DFT results

Within r²SCAN on r²SCAN+rVV10 geometries, a surface O atom (bonded to Ti, and to Ti of the adsorbate; level with the adsorbate-free surface's top heavy atom; one of 2 alike) beside the adsorbed product of the step (O)2TiCl2* + H2O → (O)2TiCl(OH)* + HCl (earlier: TiCl4 binds at O-H and loses Cl as HCl, then the grafted group loses Cl as HCl to another O-H) on hydroxylated anatase TiO2(001) surface (4.7 terminal OH/nm²) (0.78 nm⁻² coverage) (remark: the real surface's full reconstruction is left out; the product may have lower forms) is found to have a ground-state Bader charge of O of -1.09 e, a q_Bader(O) with the core hole (hole charge included) of -0.69 e and a range of initial-state O 1s core-level shifts among like atoms (max − min) of 0.05 eV.

The Ge_Zr–Ge_Zr pair in monoclinic ZrO2 [P2_1/c, monoclinic] (net charge -2 e) was studied in r2SCAN meta-GGA, where its net Bader charge of one oxygen atom located 1.3 Å from the centre of the defect equals -1.29 e, its net Bader charge of one oxygen atom located 2.0 Å from the centre of the defect equals -1.31 e, its net Bader charge of one oxygen atom located 2.3 Å from the centre of the defect equals -1.31 e, its net Bader charge of one oxygen atom located 2.4 Å from the centre of the defect equals -1.31 e, its net Bader charge of one zirconium atom located 2.8 Å from the centre of the defect equals 2.65 e and its net Bader charge of one oxygen atom located 2.9 Å from the centre of the defect equals -1.33 e.

The La_Hf–Si_Hf pair in monoclinic HfO2 [P2_1/c, monoclinic] (charge -1, atom: O with 3 Hf at 2.02 to 2.14 Å, 3.2 Å from the defect) was studied in r2SCAN meta-GGA, where its ground-state Bader charge of O equals -1.29 e and its Bader charge difference Δq of O (defective minus pristine crystal) equals 0.06 e.

Within r²SCAN on r²SCAN+rVV10 geometries, an O atom (bonded to C, and to Ru of the surface; one of 3 alike) of intact adsorbed Cr(CO)6 on Ru(0001) (clean surface) (0.99 nm⁻² coverage) (remark: at best metastable, as a reacted form is lower) is found to have a ground-state Bader charge of O of -1.11 e, a q_Bader(O) with the core hole (hole charge included) of -0.75 e and an adsorbate Bader electron gain in the core-hole state (overstates charge transfer) of 0.85.

Within r2SCAN meta-GGA, the Al_La–Hf_La pair in hexagonal La2O3 (charge -1, atom: O with 1 Al at 1.77 Å, 1 Hf at 2.34 Å and 2 La at 2.48 to 2.49 Å, 1.8 Å from the defect) is found to have a ground-state Bader charge of O of -1.53 e and a Bader charge difference Δq of O (defective minus pristine crystal) of -0.17 e.

The Si_Y–V_Y pair in C-type Y2O3 (-2 charge state, on the yttrium site with 6 oxygen neighbors between 2.25 and 2.33 Å) was studied in r2SCAN meta-GGA, where its net Bader charge of one oxygen atom located 1.3 Å from the centre of the defect equals -1.58 e, its net Bader charge of one oxygen atom located 2.6 Å from the centre of the defect equals -1.59 e, its net Bader charge of one oxygen atom located 2.7 Å from the centre of the defect equals -1.59 e, its net Bader charge of one oxygen atom located 2.8 Å from the centre of the defect equals -1.40 e, its average Bader charge of 2 O atoms 3.2 Å from the defect center equals -1.42 e and its net Bader charge of one oxygen atom located 3.4 Å from the centre of the defect equals -1.42 e.

Be on Ga's site next to S on O's site in beta-Ga2O3 [C2/m] (charge +1, on the Ga site with 4 O at 1.84 to 1.87 Å and the O site with 3 Ga at 1.84 to 1.94 Å) was studied in r2SCAN meta-GGA, where its net Bader charge of one oxygen atom located 2.0 Å from the centre of the defect equals -1.42 e, its average Bader charge of 2 O atoms 2.1 Å from the defect center equals -1.41 e, its net Bader charge of one oxygen atom located 2.2 Å from the centre of the defect equals -1.17 e, its net Bader charge of one gallium atom located 2.9 Å from the centre of the defect equals 1.91 e, its Ga QTAIM charge (single atom, 3.0 Å from the defect centre, lower-valued of 2 site types there) equals 1.90 e and its Bader charge of one Ga atom 3.0 Å from the defect center (higher value of the 2 types at that distance) equals 1.99 e.

Within r²SCAN on r²SCAN+rVV10 geometries, a surface O atom (bonded to H and 2 Zn; accepting an H bond from O; 0.2 Å above the adsorbate-free surface's top heavy atom; one of 2 alike) beside reacted AlCl3 (split into AlCl2 (on O and Zn) and Cl (on Zn)) on ZnO(0001) (wurtzite, hydroxylated, 5.6 bridging OH/nm²) (0.92 nm⁻² coverage) (remark: the slab has an unscreened polarization field; other products may be lower) is found to have a ground-state Bader charge of O of -1.30 e, a q_Bader(O) with the core hole (hole charge included) of -0.81 e and a range of initial-state O 1s core-level shifts among like atoms (max − min) of 0.06 eV.

Within r²SCAN on r²SCAN+rVV10 geometries, an O atom (bonded to O, and to As of the surface) of intact adsorbed O2 on clean In0.5Ga0.5As(110) (0.69 nm⁻² coverage) (remark: the alloy is an ordered stand-in; a bond of the surface opens; less sure, as electrons probably drifted into a level that the hole pulls down) is found to have a q_Bader(O) with the core hole (hole charge included) of -0.40 e and an adsorbate Bader electron gain in the core-hole state (overstates charge transfer) of 0.68.

Within r²SCAN on r²SCAN+rVV10 geometries, an O atom (in C4H10GaO3; bonded to 2 O) of the adsorbed product of the step O-GaEt2* + O3 → O-GaEt(CH2CH2-OOOH)* (earlier: GaEt3 binds at O-H and loses Et as C2H6) on hydroxylated α-cristobalite SiO2(101) (single silanols, 4.9 OH/nm²) (0.61 nm⁻² coverage) (remark: the product may have lower forms; less sure, as electrons probably drifted into a level that the hole pulls down) is found to have a q_Bader(O) with the core hole (hole charge included) of -0.03 e and an adsorbate Bader electron gain in the core-hole state (overstates charge transfer) of 0.08.

Within r²SCAN on r²SCAN+rVV10 geometries, an O atom (bonded to 2 O) of intact adsorbed O3 on clean β-Si3N4(10-10) surface (0.76 nm⁻² coverage) (remark: a bond of the surface opens; less sure, as electrons probably drifted into a level that the hole pulls down) is found to have a q_Bader(O) with the core hole (hole charge included) of -0.01 e and an adsorbate Bader electron gain in the core-hole state (overstates charge transfer) of 0.46.

An O atom (bonded to 1 Si at 1.61 Å and 1 Ti at 1.89 Å with an angle of 99°; bonded to the added Ti; 3.3 Å into the amorphous SiO2 from the electrode's outer plane) at Ti on Si's site (2.5 Å into the amorphous SiO2 from the electrode's outer plane) in a stack of sandwich of non-crystalline SiO2 between molybdenum (110) slabs enriched in oxygen by 1.8 atoms per nm² was studied in r2SCAN meta-GGA (remark: one small model of the interface; the stack has a lower, rebuilt form; includes a wider rearrangement of the stack), where its ground-state Bader charge of O equals -1.47 e and its electron gain on the core-hole atom in bands within about 1 eV of the Fermi level equals -0.01.

Within r2SCAN meta-GGA, the N_O–Ti_Hf pair in HfZrO4 [Pc, monoclinic] (polar orthorhombic phase, alternating Hf/Zr (001) layers, charge state +1, O site coordinated by 2 Hf (2.04–2.14 Å) and 1 Zr (2.17 Å)) is found to have a net Bader charge of one oxygen atom located 3.7 Å from the centre of the defect of -1.33 e, an average Bader charge of 2 O atoms 4.2 Å from the defect center of -1.34 e and a net Bader charge of one oxygen atom located 4.8 Å from the centre of the defect of -1.33 e.

Within r²SCAN on r²SCAN+rVV10 geometries, an O atom (bonded to C and Al, and to Cu of the surface; one of 2 alike) of intact adsorbed Al(OMe)3 on bare Cu(111) (coverage 1.14 per nm²) is found to have a ground-state Bader charge of O of -1.33 e, a q_Bader(O) with the core hole (hole charge included) of -0.80 e, an adsorbate Bader electron gain in the core-hole state (overstates charge transfer) of 0.44 and a range of initial-state O 1s core-level shifts among like atoms (max − min) of 0.06 eV.

La_Zr in tetragonal ZrSiO4 [I4_1/amd, tetragonal] (charge -1, atom: O with 1 Si at 1.60 Å, 1 Zr at 2.16 Å and 1 La at 2.32 Å, 2.3 Å from the defect) was studied in r2SCAN meta-GGA, where its ground-state Bader charge of O equals -1.49 e and its Bader charge difference Δq of O (defective minus pristine crystal) equals -0.01 e.

A surface O atom (bonded to Zn and Ga, and to Hf of the adsorbate; 0.5 Å below the adsorbate-free surface's top heavy atom) beside reacted Hf(NEtMe)4 (turned into C12H33HfN4 (with H from the slab, on Ga and O)) on amorphous InGaZnO4 with a surface OH density of 6.9 nm⁻² (0.43 nm⁻² coverage) was studied in r²SCAN on r²SCAN+rVV10 geometries (remark: one small patch, and a learned potential made the glass; the surface is metastable, as it has a lower form; other products may be lower), where its ground-state Bader charge of O equals -1.30 e and its q_Bader(O) with the core hole (hole charge included) equals -0.80 e.

La on Hf's site next to a vacancy of O in HfSiO4 [I41/amd] (charge -1, atom: O with 1 Si at 1.60 Å, 1 Hf at 2.16 Å and 1 La at 2.35 Å, 2.4 Å from the defect) was studied in r2SCAN meta-GGA (remark: the vacancy's electrons may be shared out unevenly), where its ground-state Bader charge of O equals -1.49 e and its Bader charge difference Δq of O (defective minus pristine crystal) equals -0.01 e.

Within r2SCAN meta-GGA, Mo on Ti's site in tetragonal SrTiO3 [I4/mcm] (charge +2) is found to have an average Bader charge of 6 O atoms 1.9 Å from the defect center of -1.23 e, an average Bader charge of 8 Sr atoms 3.4 Å from the defect center of 1.64 e, a net Bader charge of one titanium atom located 4.0 Å from the centre of the defect of 2.30 e, an average Bader charge of 2 O atoms 4.3 Å from the defect center of -1.29 e and a net Bader charge of one titanium atom located 5.5 Å from the centre of the defect of 2.30 e.

A surface O atom (bonded to 3 Al; accepting an H bond from O; 2.4 Å below the adsorbate-free surface's top heavy atom) beside reacted SiMe3Cl (split into C3H9Si (on O) and Cl (on Al)) on hydroxylated (0001)-oriented α-Al2O3 slab with 5.1 singly coordinated and 5.1 bridging OH groups per nm² (0.73 nm⁻² coverage) was studied in r²SCAN on r²SCAN+rVV10 geometries (remark: other products may be lower), where its ground-state Bader charge of O equals -1.63 e and its q_Bader(O) with the core hole (hole charge included) equals -0.93 e.

Within r²SCAN on r²SCAN+rVV10 geometries, an O atom (bonded to O, and to W of the surface) of intact adsorbed O2 on W(110) (clean surface) (0.88 nm⁻² coverage) (remark: at best metastable, as a reacted form is lower) is found to have a ground-state Bader charge of O of -0.53 e, a q_Bader(O) with the core hole (hole charge included) of -0.40 e and an adsorbate Bader electron gain in the core-hole state (overstates charge transfer) of 0.87.

An O atom (in C5H7NiO2; bonded to C and Ni; one of 2 alike) of the adsorbed product of the step Si-H* + Ni(acac)2 → Si-Ni(acac)* + Hacac on H-terminated Si(100)-(2×1) (one H per dimer atom) (0.85 nm⁻² coverage) was studied in r²SCAN on r²SCAN+rVV10 geometries (remark: the product may have lower forms), where its ground-state Bader charge of O equals -1.19 e, its q_Bader(O) with the core hole (hole charge included) equals -0.74 e, its adsorbate Bader electron gain in the core-hole state (overstates charge transfer) equals 0.39 and its range of initial-state O 1s core-level shifts among like atoms (max − min) equals 0.13 eV.

The In_Sn–V_O pair in α-SnO [P4/nmm, tetragonal] (net charge +1 e) was studied in r2SCAN meta-GGA, where its net Bader charge of one oxygen atom located 2.1 Å from the centre of the defect equals -1.31 e, its net Bader charge of one oxygen atom located 2.2 Å from the centre of the defect equals -1.31 e, its net Bader charge of one oxygen atom located 2.9 Å from the centre of the defect equals -1.31 e, its average Bader charge of 2 Sn atoms 3.0 Å from the defect center equals 1.25 e, its net Bader charge of one tin atom located 3.1 Å from the centre of the defect equals 1.25 e and its average Bader charge of 2 O atoms 3.2 Å from the defect center equals -1.31 e.